DFT results

HISS predicts that Zn on Si's site in 3C-SiC (F-43m) (net spin 2 μB at charge 0 and 1 μB at charge -1) (remark: this method missed its lab check) has a charge-state transition level (0/-) referenced to the VBM of 1.01 eV and a charge-state transition level (0/-) under the CBM of 1.74 eV.
HISS gives the H-S pair (H_i–S_O) in monoclinic hafnium oxide (on the O site with 3 Hf neighbours at a mean 2.08 Å, net spin 0 μB at charge +3 and 1 μB at charge +2) (remark: it has rearranged away from the named sites; one charge is never the lowest (negative U); this method missed its lab check) a charge-state transition level (3+/2+) referenced to the VBM of 2.95 eV and a charge-state transition level (3+/2+) under the CBM of 3.62 eV.
DD-r2SCAN predicts that Zn on Al's site next to interstitial H in alpha-Al2O3 (R-3c) (net spin 0 μB at charge 0 and 1 μB at charge -1, in a metastable form at charge 0) (remark: one charge is never the lowest (negative U)) has a charge-state transition level (0/-) referenced to the VBM of 7.42 eV and a charge-state transition level (0/-) under the CBM of 2.73 eV.
DD-r2SCAN predicts that the vacancy-Mg pair (Vac_Ga–Mg_Ga) in gallium nitride (net spin 1 μB at charge +1 and 0 μB at charge 0) has a charge-state transition level (+/0) referenced to the VBM of 1.36 eV and a charge-state transition level (+/0) under the CBM of 2.34 eV.
DD-RSH-CAM predicts that Y at the Zr position (Y_Zr) in HZO (Cmmm, orthorhombic) (remark: a lower state may be missing; the carriers may be the host's own; a charge may not be stable; this method missed its lab check) has a charge-state transition level (+/0) referenced to the VBM of 1.01 eV.
hybrid DFT (HSE06) predicts that the Se-N pair (Se_Si–N_Si) in silicon (in its lowest form at each charge) has a charge-state transition level (+/0) referenced to the VBM of 1.06 eV, a ∂(ε(+1/0) − E_VBM)/∂P of -10 meV/GPa and a pressure dependence of the (+1/0) level depth below EC, d(EC − ET)/dP of -8 meV/GPa.
hybrid DFT (HSE06) predicts that the Y-Si pair (Y_Al–Si_Al) in aluminum nitride (in its lowest form at each charge) (remark: not checked against measurements) has a charge-state transition level (0/-) referenced to the VBM of 5.37 eV, a ∂(ε(0/-1) − E_VBM)/∂P of 20 meV/GPa and a pressure dependence of the (0/-1) level depth below EC, d(EC − ET)/dP of 24 meV/GPa.